First-principles data

DFT (r2SCAN) gives a neutral vacancy on the As sublattice (next to 4 Ga) in Ga2InAsSb2 (space group Pm) (24-site supercell) a mean outward shift of the defect site's first shell of neighbours of -0.014 Å and a largest shift of a host atom of 0.566 Å.